Calculated properties

abstraction reaction RhCl(CO)2 + H → Rh(CO)2 + HCl in the gas phase; ωB97M-V//ωB97X-D3(BJ) (remark: this method missed its lab check on activation energies; the saddle lies below the separated products; part of the path wasn't followed, so the barrier may be higher); transition-state enthalpy at 298 K (relative to the separated reactants, doublet path): -115.1 kJ/mol
diamond cubic Si in Fd-3m, interstitial Cr, charge +1, spin 5/2, about Td symmetry, nucleus: Si with 4 Si at 2.36 Å, 6.09 Å from the atom with the most spin, mean of 24 alike; r2SCAN on HSE06 geometries; spin-up minus spin-down electron count in the atom's Voronoi cell: 0.005 electrons
gas-phase reaction between MoO2F2 and N2H4 yielding the addition product MoO(NH2NH)(OH)F2; CCSD(T)//ωB97X-D3(BJ) (remark: not checked against measurements; its basis overbinds saddles with such heavy atoms, so the barrier is probably too low); enthalpy of the singlet transition state relative to the separated reactants at 298 K: 56.3 kJ mol⁻¹
orthorhombic rhodium zinc boride (Rh8Zn5B4) in No. 65, lattice parameters ordered b > a > c; r2SCAN; lattice constant a: 8.424 angstrom; cell length b: 16.939 angstrom; lattice constant c: 2.839 angstrom
wurtzite GaN with 12.5% Sc on the cation sublattice, fully relaxed, single Ga42Sc6N48 SQS, single domain; r2SCAN+rVV10 (remark: this method missed its lab check); piezoelectric coefficient d33: 4.7 pm/V; piezoelectric coefficient d31: -2.2 pm/V; piezoelectric coefficient d15: -3.4 pm/V; effective piezoelectric coefficient d33,f of a clamped film along c: 3.27 pm/V
AlH2Cl* → AlHCl* + H* on Al/Ir-terminated IrAl(110); optB88-vdW//rev-vdW-DF2 (remark: this method puts whole depositions too far uphill; a bond is so stretched that an adsorbate may be little more than its pieces); ΔE_rxn (species adsorbed separately): -0.26 eV
gas-phase dissociative electron attachment e⁻ + ZrCl4(NHMe2) → ZrCl4⁻ + HNMe2; B2GP-PLYP-D3(BJ)//ωB97X-D3(BJ) (remark: not checked against measurements); reaction threshold energy from thermochemistry at 0 K: -0.36 eV
electron-impact dissociative attachment of NbF5(PH3) gas forming NbF4(PH3) and F⁻; PBE0-D3(BJ)//ωB97X-D3(BJ) (remark: not checked against measurements); reaction threshold energy from thermochemistry at 0 K: 1.95 eV
orthorhombic calcium monosilicide (CaSi) in No. 63, Si interstitial; r2SCAN (remark: not checked against measurements; a lower path may exist; uses lower magnetic states in which it wasn't relaxed); activation volume of migration along the b axis: -10.7 Å^3; attempt frequency for hops along the b axis (Vineyard theory): 27 THz; magnitude of the imaginary frequency at the saddle point along b: 2.2 THz
α-cristobalite SiO2(101) with 4.9 single silanols per nm², Hf atom (in C4H13HfN2O; bonded to 2 N and O, and to 2 O of the surface) of the adsorbed product of the step O-Hf(C5H5)(NMe2)2* + H2O → O-Hf(NMe2)2(OH)* + CpH (earlier: HfCp(NMe2)3 binds at O-H and loses NMe2 as HNMe2), coverage 0.61 per nm²; HSE06 ΔSCF on r2SCAN+rVV10 geometries (remark: not checked against measurements; the product may have lower forms; less sure for a transition metal in a compound); Hf 4f7/2 core-level shift relative to Hf bonded to 3 N and 5 C in gas-phase HfCp(NMe2)3: 1.44 eV
polar orthorhombic (Pca21) Hf0.5Zr0.5O2 with Ti on 6.25% of the cation sites, (001) film at 0% biaxial strain, one quasi-random Hf15Zr15Ti2O64 cell, lowest unconstrained path found for polarization reversal in 32 formula units; HSE06 on r2SCAN+rVV10 geometries; calculated bandgap (at the transition state): 4.69 eV
Ni_Ti in TiSi2(111) (C54 phase, Si-terminated, site depth 1.8 Å), axes chosen so that a < b < c; r2SCAN+rVV10 on rescaled rev-vdW-DF2 geometries (remark: the same calculation in rev-vdW-DF2 missed its lab check on pure metals; the clean surface is partly reconstructed); substitutional defect formation energy E_f (μ_Ni from ferromagnetic bulk Ni, μ_Ti from bulk Ti): 1.86 eV; E_seg (vs. equivalent site 4.7 Å deep, negative when this site is preferred): -0.38 eV
Ga2O3 in the amorphous phase, O atom (bonded to 3 Ga; 3.30 Å from the defect) at interstitial H (charge -1; as H on metal; nearest metals Ga at 1.5 Å, Ga at 2.9 Å, Ga at 2.9 Å, Ga at 3.0 Å and Ga at 3.0 Å); r2SCAN (remark: not checked against measurements; a learned potential made the glass; usually not the lowest form at this charge; includes a lasting rearrangement of the glass; without the cell's charged background, about 0.2 eV higher per unit of positive charge; with the core hole its sign may differ); initial-state oxygen 1s core-electron binding energy minus its mean value in the film without defects: 0.13 eV; O 1s BE shift (initial state only, same atom, defective minus pristine): 0.10 eV
a-In–Ga–Zn–O with cation ratio In:Ga:Zn = 1:4:1, O atom (bonded to 1 In and 2 Ga at 1.83 to 2.16 Å) (the lower in coupling of 2 such), non-defective cell, melt-quench realization 1; HSE06 on r2SCAN geometries (remark: such values missed their lab check; a learned potential made the glass); ¹⁷O quadrupolar coupling constant C_Q: 4.16 MHz
isolated system of one neutral rhodium atom and one neutral cesium atom, collision: head-on, energy: CM frame, electronic state: lowest found; scalar-relativistic r2SCAN (remark: not checked against measurements); closest-approach distance at 1 eV: 1.909 angstrom; closest-approach distance at 3 eV: 1.828 angstrom; closest-approach distance at 10 eV: 1.667 angstrom; closest-approach distance at 30 eV: 1.467 angstrom; closest-approach distance at 100 eV: 1.215 angstrom; closest-approach distance at 300 eV: 0.980 angstrom
first transition state in the aqueous cleavage of the Si-O bond of Si(OH)2-O in the ring Si(OH)2O(Si(OH)2O) (a cluster model of strained SiO2) by OH⁻, 3 further explicit waters, etchant at 1 mol/L, associative path; at this point: Si-O forms and 2 H transfers; B3LYP-D4/C-PCM; Si–O distance to the leaving group: 1.795 angstrom; imaginary frequency magnitude: 861 cm^-1; interatomic distance r(Si-O) for the developing bond: 1.975 angstrom; attack angle relative to the bond to the leaving group: 169 °
a free-standing (-111) film of 6 cation layers cut from monoclinic (P21/c) Hf0.5Zr0.5O2, Hf and Zr in alternate planes, 2×1 cell, bare; LDA on r2SCAN+rVV10 geometries (remark: not checked against measurements); surface energy γ (mean of both faces): 1.34 J/m^2; ΔE_tot w.r.t. the bulk P21/c phase: 306.7 meV per cation; abs. face-to-face vacuum-level offset: 0.01 eV
Cl atom at the [1-210]-axis symmetric tilt grain boundary on the (10-13) plane of hcp Ru, solute at the most compressed Ru site of the GB, 1 atom per 0.67 nm²; r2SCAN (remark: this method missed its lab check); E_seg vs. substitutional solute in bulk Ru (E_seg < 0: segregation favored): -0.38 eV
the fourth intermediate in the aqueous cleavage of the Si-N bond of Si(NH2)2F-NHSiH3 (a cluster model of silicon nitride) by HF, 4 further explicit waters, etchant at 1 mol/L, associative path; at this point: adduct; ωB97M-V/SMD//B3LYP-D4; Wiberg bond index of the Si–N bond to the leaving group: 0.47; intrinsic atomic orbital (IAO) charge on the Si center: 1.85 e; IAO partial charge of the leaving nitrogen atom: -0.93 e; Wiberg bond order (WBO) of the new silicon–oxygen bond: 0.61
hexagonal titanium (Ti) in No. 194, I2-type BSF on (0001), ε_zz = −3% (z ∥ plane normal), enthalpy at the corresponding fixed σ_zz; LDA on r2SCAN geometries (remark: not checked against measurements); planar fault energy: 360 mJ/m²
bare TiN(100), reaction [C4H10O3P]* + Mo(PhEt)2 → [C4H10O3P]Mo(PhEt)* + PhEt (Mo(PhEt)2 = bis(ethylbenzene)molybdenum) at a full inhibitor layer of butylphosphonic acid (bound by BuPO3H2 → PC4H10O3* + ½ H2; 5.6 per nm²), 1.78 nm² cell; r2SCAN+rVV10 (remark: not checked against measurements; from a constrained structure, not a true saddle); transition-state level, with the zero of energy at the separated reactants: 8.14 eV; activation energy from the adsorbed state: 8.65 eV
diamond (carbon), substitutional Fe impurity, charge-neutral; PBEsol (partly with r2SCAN force constants) + T-matrix (remark: not checked against measurements; from a small supercell, whose images affect the defect strongly); phonon frequency at the scattering resonance: 8.3 THz
Co(tmeda)Cl adsorbed on Si-terminated CoSi2(111), tmeda: tetramethylethylenediamine; RPBE//rev-vdW-DF2 (remark: the same calculation in rev-vdW-DF2 missed its lab check; some starts fell apart, so it may be short-lived); formation energy E_f with respect to solid cobalt and gaseous CH4, NH3, HCl and H2: 6.49 eV
freestanding ZrO2 membrane with (111) faces and 5 cation layers, derived from the monoclinic P21/c polymorph, 1 O replaced by 2 F apiece on each surface per 49 Å² cell; r2SCAN+rVV10 (remark: not checked against measurements); mean bond length of surface oxygen with 3 cation neighbours: 2.17 angstrom; average Bader charge on surface O atoms bonded to 3 cations: -1.33 e; mean bond length of surface oxygen with 4 cation neighbours: 2.20 angstrom; average Bader charge on surface O atoms bonded to 4 cations: -1.36 e
a-In–Ga–Zn–O with cation ratio In:Ga:Zn = 4:1:1, O atom (bonded to 2 In and 1 Ga; 3.50 Å from the defect) at interstitial H (charge +1; as a hydroxyl; nearest metals In at 2.5 Å, In at 2.6 Å, In at 2.8 Å, Ga at 3.1 Å and In at 3.1 Å); HSE06 on r2SCAN geometries (remark: such values missed their lab check; a learned potential made the glass); ¹⁷O quadrupolar coupling constant C_Q: 5.00 MHz
a-In–Ga–Zn–O with cation ratio In:Ga:Zn = 1:1:2, Zn atom (bonded to 3 O and 1 H; to 4 O without the defect; 1.82 Å from the defect) at an O vacancy holding one H (charge +1; as H on metal; the missing O was bonded to 1 In, 1 Ga and 2 Zn; nearest metals In at 2.0 Å, Zn at 2.3 Å, Zn at 2.4 Å, Ga at 2.7 Å and Zn at 3.5 Å); HSE06 on r2SCAN geometries (remark: such values missed their lab check; a learned potential made the glass; includes a lasting rearrangement of the glass); ⁶⁷Zn NQCC (C_Q): -31.1 MHz
gas-phase dissociative electron attachment e⁻ + BCl2(NEtMe) → BCl(NEtMe) + Cl⁻; r2SCAN-D4//ωB97X-D3(BJ) (remark: not checked against measurements); reaction threshold energy from thermochemistry at 0 K: 1.43 eV
bare molybdenum(110), Mo(CO)6 adsorbed on a full inhibitor layer of benzenethiol (bound by PhSH → C6H5* + S* + ½ H2; 2.0 per nm²), slab cell with a surface area of 1.54 nm²; optB88-vdW//r2SCAN+rVV10 (remark: not checked against measurements); E_ads of the molecule (negative = bound): -0.59 eV
InAs (F-43m) with Zn on 1.56% of the In sites (2.8×10²⁰ cm⁻³), periodic array of neutral dopants, at the undoped r2SCAN+rVV10 lattice, no spin-orbit coupling; r2SCAN (remark: not checked against measurements); calculated undoped band-gap energy E_g0: 0.134 eV
hydrogenated amorphous SiCN with 39 atomic percent hydrogen (simulated as Si36N22C28H54), reaction Si-CH3 + HF → Si-F + CH4 of one molecule with one Si-CH3 bond, attack on Si bonded to 2 N and 2 C, cleaving one typical 1.87 Å bond to C that carries 3 H and 1 Si, at 107°, 111° and 115° to that bond; r2SCAN+rVV10 (remark: not checked against measurements; the glass is a bond-switching model); pre-reaction complex (PRC) formation energy from the free gas molecule and the empty glass host: 0.28 eV
isolated system of one neutral cadmium atom and one neutral bismuth atom, lowest state found, E(AB) − E(A) − E(B); scalar-relativistic CCSD(T) (remark: not checked against measurements; lacks spin-orbit coupling, which matters here); interaction energy at a separation of 2 Å: 5.134 eV; interaction energy at a separation of 2.2 Å: 2.199 eV; interaction energy at a separation of 2.4 Å: 0.997 eV; interaction energy at a separation of 2.6 Å: 0.369 eV; interaction energy at a separation of 2.8 Å: 0.065 eV
amorphous In-Ga-Zn oxide (In:Ga:Zn = 2:1:2), In atom (bonded to 6 O; to 5 O without the defect; 3.35 Å from the defect) at interstitial H (charge -1; as a hydroxyl; nearest metals Ga at 2.3 Å, In at 2.4 Å, In at 2.6 Å, Zn at 2.7 Å and In at 2.9 Å); HSE06 on r2SCAN geometries (remark: such values missed their lab check, which had only other elements; a learned potential made the glass; metals trap two of the electrons, and in HSE06 such forms are almost never as stable as charge +1); ¹¹⁵In quadrupolar coupling constant C_Q: -295 MHz